Simulation summary

We ran PET-OMat-S (machine-learned potential) on Rb2Li2SeS (space group Pmm2) (3 + 3 superlattice) and found that its volume is 25.7 Å³/atom. We ran LDA on a sheet of MgSiS3 (two layers, parallel, S over Si) and found that its density of states within about 0.2 eV of the Fermi level is 0.322 states/eV per atom. We ran GGA-PBEsol on CdMgZn2Se2S2 (space group P3m1) (2 + 2 superlattice) and found that its elastic constant C33 is 110.9 GPa, its elastic constant C44 is 17.73 GPa and its highest zone-centre vibration of the computed cell is 371.3 cm⁻¹. When a sheet of ordered GaTe0.5Se0.5 (bilayer, 0° twist, Te at the hollow site) is calculated with rev-vdW-DF2, the computed band gap is 0.85 eV. We ran r²SCAN on TiSnO4 (space group Cmmm) (1 + 1 superlattice) and found that its volume is 11.3 Å³/atom. When MoNi6Sn (space group #11) (2:2 superlattice) is calculated with LDA, the energy of formation is -0.16 eV/atom. When Na2TaNbO6 (space group R3) is calculated with r²SCAN, the density is 5.813 g/cm³, the mean distance to the nearest neighbour is 2.006 Å, the lattice constant a is 5.481 Å, the lattice constant c is 13.70 Å and the mean distance from Na to its 6 nearest neighbours is 2.465 Å. We ran vdW-DF2 on a sheet of titanium disulfide (TiS2) (double layer, interlayer rotation 180°, S–S eclipsed across the interface) and found that its electron affinity is 5.94 eV. When ordered LuAuSn0.5Ge0.5 (space group #156) (1:1 superlattice) is calculated with PET-OMAD-S (machine-learned potential), the energy of formation is -0.77 eV/atom. When Al2O8SbV (space group #156) (2:2 superlattice) is calculated with optB88-vdW, the computed band gap is 2.44 eV. We ran r²SCAN on ordered AgIn0.5Ga0.5Se2 (space group #17) (2:2 superlattice) and found that its hole mass (harmonic mean over directions) is 0.211 m_e. We ran optB86b-vdW on NbPdSi3Ti2V (space group #47) (2:2 superlattice) and found that its density of states within about 0.4 eV of the Fermi level is 0.685 states/eV per atom. When β-W-type InNb3 is calculated with WC (remark: doubtful: the average over energy may be far from the value at the Fermi level itself, and can even change the other way), the density of states within about 0.4 eV of the Fermi level is 1.323 states/eV per atom. When a sheet of GePbSe2Te (parallel-stacked bilayer, Se on top of Pb) is calculated with rVV10, the density of states within about 0.2 eV of the Fermi level is 0.684 states/eV per atom and the binding energy of the two layers is 0.559 J/m². When tungsten sulfoselenide (WSeS) (space group #164) (4:4 superlattice) is calculated with PET-OMat-S+D3(BJ) (machine-learned potential), the shear modulus (Hill average) is 38.61 GPa, the Young's modulus (Hill average) is 95.02 GPa and the Poisson's ratio (Hill average) is 0.231. When CsLuSeS (space group P2/m) (1 + 1 superlattice) is calculated with LAK, the energy of formation is -1.99 eV/atom. When ordered Ta0.5Nb0.5Si0.75Ge0.25 (space group #6) is calculated with GGA-PBEsol, the energy of formation is -0.35 eV/atom. We ran PET-OMat-S (machine-learned potential) on CoPd3SSeTe2 (space group #156) (1:1 superlattice) and found that its volume is 18.9 Å³/atom. When CoCu2Pt2RuTi2 (space group #47) (1:1 superlattice) is calculated with GGA-PBE, the net moment is 0.00 μB/atom. When AlGaSe3 (space group #9) is calculated with GW (G0W0 from PBE), the computed band gap is 2.34 eV. We ran GGA-PBE on hexagonal tricobalt nitride (remark: doubtful: it includes the strain energy of another functional's geometry) and found that its energy of formation is 0.02 eV/atom. When ordered Al0.5In0.25Ga0.25P0.5As0.5 (space group #156) (3:3 superlattice) is calculated with GFN1-xTB (tight binding), the volume is 22.7 Å³/atom. We ran GGA-PBE on ordered Ge0.5Sn0.5O2 (space group #11) and found that its volume is 12.8 Å³/atom. When a sheet of Cr2S2Se is calculated with PBE+D3(BJ), the height between the outermost atoms is 6.698 Å.